DFT results

Q: What does r2SCAN + T-matrix and Boltzmann transport give for Rh on C's site in C (space group Fd-3m) (charge +1, no free-carrier scattering) (remark: this method missed its lab check on dopants that give free carriers)?
A: The critical defect concentration for a 10% drop in κL at 300 K is 1.5e+18 per cm³ and the critical defect concentration for a 50% drop in κL at 300 K is 2.3e+19 per cm³.

Task: estimate the RPBE on rescaled r2SCAN geometries result for the substitutional-interstitial Ti-C pair (Ti on the Mo site) in Mo (space group Im-3m, No. 229) (108 atoms in the defect-free supercell) (remark: not checked against measurements; the interaction reaches far, so further shells and periodic images may matter; only an order of magnitude, with no vibrational entropy).
Answer: base-10 logarithm of the mass-action constant for pair formation at 100 °C (dilute solution, concentrations per host atom) 3.6 and base-10 logarithm of the mass-action constant for pair formation at 400 °C (dilute solution, concentrations per host atom) 2.4

Q: What does r2SCAN+rVV10 give for tetragonal (P42/nmc) Hf0.5Zr0.5O2 with Ge on 3.12% of the cation sites and Ti on 3.12% of the cation sites (stress-free, one quasi-random Hf15Zr15GeTiO64 cell) (remark: not checked against measurements)?
A: The shortest cell edge in the pseudocubic setting is 5.054 Å, the middle pseudocubic lattice parameter is 5.057 Å and the largest pseudocubic lattice parameter is 5.200 Å.

Task: estimate the r2SCAN result for Cd-doped orthorhombic Pbcn Hf0.5Zr0.5O2 with 3.12% of cation sites doped and charge-compensating O vacancies on 1.56% of O sites (zero stress, one Zr16Hf15CdO63 special quasirandom structure (SQS)) (remark: not checked against measurements).
Answer: energy referenced to the polar Pca21 structure 68.3 meV per formula unit